First-principles data

* rhombohedral Ga3AlP4 (R3m): DFT (PBEsol) calculated band-gap energy 1.4 eV
* tetragonal BaYSe2F (P4/mmm): DFT (r2SCAN) formation energy -2.9 eV/atom
* rhombohedral KZn2BO3Cl2 (R32), (0001) plane strained biaxially by +1.5%, remaining dimensions unchanged: SevenNet-l3i5 (machine-learned potential) (remark: without LO-TO splitting) ω_max(Γ) 1182 cm^-1
* tetragonal La5ScIn2N2 (I4/mmm): hybrid DFT (HSE06) formation energy -1.0 eV/atom
* triclinic Mg2Au4SeS7 (P1): PET-OMat-S (machine-learned potential) mean atomic volume 20 Å³/atom
* trigonal Hf2CN4 (P-3m1): PET-OMat-S (machine-learned potential) isotropic shear modulus μ (Hill approximation) 35.38 GPa, Hill-averaged Young's modulus 99.18 GPa, elastic tensor component C11 223.5 GPa, elastic tensor component C12 172.8 GPa, elastic tensor component C13 99.53 GPa, elastic tensor component C33 325.5 GPa
* VCoGa2 (P4/mmm): hybrid DFT (HSE06) elastic tensor component C13 148.1 GPa, elastic tensor component C33 225.8 GPa, elastic tensor component C44 131.5 GPa, Poisson's ratio ν_H in the Hill approximation 0.282, polycrystalline longitudinal elastic wave velocity v_l 6.089 km s⁻¹, S-wave velocity of the polycrystalline material 3.353 km s⁻¹
* orthorhombic MgLuNO (Pmc21), with the lattice vectors of MgLaNO: hybrid DFT (HSE06) (remark: without LO-TO splitting) ω_max(Γ) 502 cm^-1
* Ag2LiAsTe2Se2 (C2): DFT (PBEsol) frequency of the highest optical mode at Γ in the computed cell 416.5 cm^-1, mixing enthalpy with respect to I-4 Ag2LiAsSe4 and I-4 Ag2LiAsTe4 6.207 meV atom⁻¹
* tetragonal TaRhPt2 (P4/mmm): N12-SX calculated band-gap energy 0.0 eV
* orthorhombic HgZn3S2Se2 (Cmm2): DFT (PBEsol) (remark: doubtful) average ε_∞ 7.951, isotropically averaged refractive index n(λ → ∞) 2.820
* Ga4BAs5 (R3m), -1% uniaxial strain along [11-20]: GFN1-xTB (tight binding) mean atomic volume 22 Å³/atom
* Mg2TiCu (I4/mmm): hybrid DFT (HSE06) mean atomic volume 18 Å³/atom
* rhombohedral Cd3HgSe4 (R3m): hybrid DFT (HSE06) mean atomic volume 29 Å³/atom
* tetragonal WMoPt4 (P4/mmm), +2.4% strain along [001], no Poisson relaxation: PBEsol+DMFT calculated band-gap energy 0.0 eV
* rhombohedral Ru4GeSi3 (R3): hybrid DFT (HSE06) calculated band-gap energy 0.7 eV
* monoclinic CsRb2NbSe3Te (Cm), +3% uniaxial strain parallel to [010]: hybrid DFT (HSE06) (remark: without LO-TO splitting) ω_max(Γ) 323 cm^-1
* orthorhombic HfCuGa (Immm): PET-OMAD-S (machine-learned potential) formation energy -0.4 eV/atom
* KSePTe (Cc): AM05 (remark: doubtful: it includes the strain energy of another functional's geometry) formation energy -0.4 eV/atom
* NaBaTa2O6 (P4/mmm): SevenNet-0 (machine-learned potential) lowest optical phonon frequency at Γ (imaginary shown as negative) 87.97 cm^-1
* La2O2Te (P-3m1): HISS calculated min. direct gap 2.385 eV, hole effective mass (harmonic mean over directions) 0.490 m₀
* trigonal Sc2PdGa3 (P3m1): OFR2 mean atomic volume 18 Å³/atom
* Ni2B (I4/mcm), at 4.5 GPa: DFT (r2SCAN) (remark: without LO-TO splitting) ω_max(Γ) 512 cm^-1
* orthorhombic Mo2In3Sb (Fmm2): DFT (r2SCAN) mean atomic volume 21 Å³/atom
* tetragonal Ti4GeSi (I422): DFT-LDA mean atomic volume 15 Å³/atom
* monoclinic H2Pb2Se2BrCl (Cm): rVV10 hole effective mass (harmonic mean over directions) 0.806 m₀, frequency of the highest optical mode at Γ in the computed cell 2268 cm^-1
* triclinic Be4ZnCdSe6 (P1): DFT (PBEsol) polycrystalline longitudinal elastic wave velocity v_l 4.970 km s⁻¹, S-wave velocity of the polycrystalline material 2.789 km s⁻¹, θ_D from the mean sound velocity 344.6 K
* rhombohedral Y2GeC (R-3m): DFT (r2SCAN) formation energy -0.6 eV/atom
* monoclinic KAlTe2 (C2), with the lattice vectors of KAlSe2: DFT (r2SCAN) calculated band-gap energy 2.3 eV
* MgCu2Cd (Fm-3m): DFT (PBEsol) mean atomic volume 15 Å³/atom
* ilmenite-type ZnSiO3 (R-3), at 2.5 GPa: r2SCAN+D3(BJ) lowest optical phonon frequency at Γ (imaginary shown as negative) 156.7 cm^-1, average ε_∞ 3.514, isotropically averaged refractive index n(λ → ∞) 1.875, linear birefringence (e-ray index minus o-ray index) 0.021; vs observed: ZnSiO3 (amorphous) at ambient pressure: refractive index 1.65 (at 589 nm)
* 6H-SiC (P63mc), +3% biaxial strain in the (11-20) plane: DD-RSH-CAM calculated band-gap energy 2.8 eV; vs observed: unstrained SiC (6H, P63mc): band gap 2.86 eV (298 K, indirect)